r²SCAN+rVV10 gives the band of the antisymmetric C-H stretch of CH3 bonded to three Ru (2 modes per cell) at the reacting site after the step InMe3 → InMe2* + Me* on clean Ru(0001) (1.0 nm² cell) (remark: such values missed their lab check in r2SCAN+rVV10; the product may have lower forms) a lowest harmonic frequency in the band of 2825 1/cm and a highest harmonic normal-mode frequency within the band of 2855 1/cm.
HSE06 on r²SCAN+rVV10 geometries predicts that ZrO2 in the centrosymmetric orthorhombic Pbcn structure with lanthanum substituting for 6.25% of the cations and chlorine for 3.12% of the anions (stress-free, one quasi-random Zr30La2O62Cl2 cell) (remark: not checked against measurements) has an offset of the highest occupied level from that of the polar Pca2_1 phase, aligned at the anions of -0.09 eV and a lowest unoccupied level relative to that of the polar Pca21 phase, aligned at the anions of 0.22 eV.